{"formula": "HgCd4STe4", "sg": "R3m", "case": "biaxially strained by +0.8% in the (0001) plane", "xc": "MACE-MPA-0 (machine-learned potential)", "energy relative to the unstrained cell [meV/atom]": 0.907, "mean in-plane stress, positive in tension [GPa]": 0.518}
{"formula": "beta-lithium antimonide", "case": "[110], [001] shear strain component = +1.2%", "xc": "SevenNet-0 (machine-learned potential)", "energy relative to the unstrained cell [meV/atom]": 0.225, "shear stress [GPa]": 0.344}
{"formula": "ordered Ge0.5Si0.5C", "sg": "P-4m2", "case": "+2.4% equibiaxial strain in (001), other strain components zero", "xc": "TM", "energy relative to the unstrained cell [meV/atom]": 17.38, "mean in-plane stress, positive in tension [GPa]": 10.55}
{"formula": "PbN3Cl", "sg": "P2_1/m", "case": "uniaxial strain ∥ [001]: +1.6%", "xc": "SevenNet-l3i5 (machine-learned potential)", "remark": "doubtful: it relaxed to a cell whose proportions differ from the given one's by over 8%", "energy relative to the unstrained cell [meV/atom]": 0.304, "uniaxial stress, positive in tension [GPa]": 0.325}
{"formula": "tantalum(V) oxide", "sg": "Pmmn", "case": "uniaxial strain ∥ [010]: -3%", "xc": "r²SCAN", "energy relative to the unstrained cell [meV/atom]": 10.08, "uniaxial stress, positive in tension [GPa]": -7.678}
{"formula": "Hg3ZnSeTe3", "sg": "Pmm2", "case": "+1.6% biaxial strain in the (001) plane", "xc": "r2SCAN+D4", "energy relative to the unstrained cell [meV/atom]": 2.071, "mean in-plane stress, positive in tension [GPa]": 0.617}
{"formula": "Ag2P2O7", "sg": "C2/m", "case": "[001], [010] shear strain component = +3.38%", "xc": "MACE-MPA-0 (machine-learned potential)", "energy relative to the unstrained cell [meV/atom]": 1.428, "shear stress [GPa]": 0.986}
{"formula": "Al3PAsSb", "sg": "P3m1", "case": "+2.4% equibiaxial strain in (11-20), other strain components zero", "xc": "PET-OMat-S (machine-learned potential)", "energy relative to the unstrained cell [meV/atom]": 13.04, "mean in-plane stress, positive in tension [GPa]": 3.344}
{"formula": "SrPdF6", "sg": "Fm-3m", "case": "biaxially strained by +3% in the (001) plane", "xc": "r²SCAN", "energy relative to the unstrained cell [meV/atom]": 13.59, "mean in-plane stress, positive in tension [GPa]": 3.268}
{"formula": "CeScSi", "sg": "I4/mmm", "case": "biaxially strained by -2% in the (001) plane", "xc": "HSE06", "remark": "doubtful", "energy relative to the unstrained cell [meV/atom]": 10.46, "mean in-plane stress, positive in tension [GPa]": -3.421}
{"formula": "Rb2TlI3", "sg": "Immm", "case": "-0.75% biaxial strain in the (001) plane", "xc": "LDA", "energy relative to the unstrained cell [meV/atom]": 0.394, "mean in-plane stress, positive in tension [GPa]": -0.206}
{"formula": "wolframite-type magnesium tungsten oxide", "case": "biaxially strained by +0.8% in the (001) plane", "xc": "PET-OMAD-S (machine-learned potential)", "energy relative to the unstrained cell [meV/atom]": 1.052, "mean in-plane stress, positive in tension [GPa]": 1.895}
{"formula": "chalcopyrite AgGaS2", "sg": "I-42d", "case": "-1.5% uniaxial strain along [001]", "xc": "r²SCAN", "energy relative to the unstrained cell [meV/atom]": 0.477, "uniaxial stress, positive in tension [GPa]": -0.472}
{"formula": "tin sesquioxide", "sg": "P2_1/c", "case": "-2.25% equibiaxial strain in (001), other strain components zero", "xc": "PBEsol", "energy relative to the unstrained cell [meV/atom]": 11.60, "mean in-plane stress, positive in tension [GPa]": -6.254}
{"formula": "In4GaAs3Sb2", "sg": "R3m", "case": "+1.5% biaxial strain in the (11-20) plane", "xc": "r2SCAN+rVV10", "energy relative to the unstrained cell [meV/atom]": 3.924, "mean in-plane stress, positive in tension [GPa]": 1.474}
{"formula": "Sc2CH2", "sg": "P-3m1", "case": "+1% biaxial strain in the (0001) plane, other dimensions held", "xc": "PET-OMat-S (machine-learned potential)", "energy relative to the unstrained cell [meV/atom]": 1.899, "mean in-plane stress, positive in tension [GPa]": 2.787}
{"formula": "Sn4TiS4Se6", "sg": "P3m1", "case": "biaxially strained by +0.75% in the (0001) plane", "xc": "SevenNet-l3i5+D3(BJ) (machine-learned potential)", "energy relative to the unstrained cell [meV/atom]": 1.022, "mean in-plane stress, positive in tension [GPa]": 0.905}
{"formula": "Ca2Rh3Ni", "sg": "R-3m", "case": "uniaxial strain ∥ [1-100]: -2%", "xc": "PET-OMat-S (machine-learned potential)", "energy relative to the unstrained cell [meV/atom]": 3.438, "uniaxial stress, positive in tension [GPa]": -3.199}
{"formula": "InGaPAs", "sg": "P3m1", "case": "biaxially strained by +1.6% in the (10-10) plane", "xc": "GFN1-xTB (tight binding)", "energy relative to the unstrained cell [meV/atom]": 4.635, "mean in-plane stress, positive in tension [GPa]": 1.889}
{"formula": "ScGaAl2N4", "sg": "Cmmm", "case": "biaxially strained by -1% in the (100) plane", "xc": "r²SCAN", "energy relative to the unstrained cell [meV/atom]": 3.669, "mean in-plane stress, positive in tension [GPa]": -6.037}
{"formula": "SrPtCuZn", "sg": "R3m", "case": "uniaxial strain ∥ [1-100]: +1.6%", "xc": "PET-OMat-S (machine-learned potential)", "energy relative to the unstrained cell [meV/atom]": 1.507, "uniaxial stress, positive in tension [GPa]": 1.346}
{"formula": "Hf2PtS5Se", "sg": "P3m1", "case": "uniaxial strain ∥ [1-100]: +2%", "xc": "PET-MAD-S 1.6+D3(BJ) (machine-learned potential)", "energy relative to the unstrained cell [meV/atom]": 3.581, "uniaxial stress, positive in tension [GPa]": 2.714}
{"formula": "CaSnS2", "sg": "P4/mmm", "case": "+3% biaxial strain in the (001) plane, other dimensions held", "xc": "SevenNet-0 (machine-learned potential)", "energy relative to the unstrained cell [meV/atom]": 16.32, "mean in-plane stress, positive in tension [GPa]": 3.287}
{"formula": "Lu2O2Te", "sg": "P-3m1", "case": "biaxially strained by -0.5% in the (10-10) plane", "xc": "PBEsol", "energy relative to the unstrained cell [meV/atom]": 0.588, "mean in-plane stress, positive in tension [GPa]": -1.089}